Formula & Space group & Functional & γ$_{surf}$ [J/m^2] \\
\hline
LaBiOS$_{2}$(001) & #11 & r2SCAN+D4 & 0.2 \\
Fe$_{2}$Co$_{3}$Si(11-20) & #164 & DFT (r2SCAN) & 2.5 \\